Computed values

[CCSD(T)//ωB97X-D3(BJ)] the gas-phase dissociative electron attachment e⁻ + HfH2 → HfH⁻ + H (remark: not checked against measurements): reaction threshold energy from thermochemistry at 0 K = 2.53 eV
[r2SCAN-D4//ωB97X-D3(BJ)] gas-phase ion-pair formation e⁻ + CoCp(OH2) → Co(OH2)⁺ + Cp⁻ + e⁻ (remark: not checked against measurements): reaction threshold energy from thermochemistry at 0 K = 8.19 eV
[CCSD(T)//ωB97X-D3(BJ)] gas-phase ion-pair formation e⁻ + AlMe(NMe2) → Al(NMe2)⁺ + CH3⁻ + e⁻ (remark: not checked against measurements): reaction threshold energy from thermochemistry at 0 K = 9.49 eV
[CCSD(T)//ωB97X-D3(BJ)] the gas-phase dissociative electron attachment e⁻ + RuCl2Br → RuClBr + Cl⁻ (remark: not checked against measurements): reaction threshold energy from thermochemistry at 0 K = -1.08 eV